First-principles data

Tl4Sr5O7 (P2_1/m); DFT-r2SCAN; total magnetic moment per atom 0.00 μB per atom
CoTeSe (P2_13); DFT-r2SCAN; total magnetic moment per atom 0.33 μB per atom
Zr2Ru3OsSi2 (Pn-3m); DFT-r2SCAN; total magnetic moment per atom 0.00 μB per atom
Na3H5Se4O16 (P-1); DFT-r2SCAN; total magnetic moment per atom 0.00 μB per atom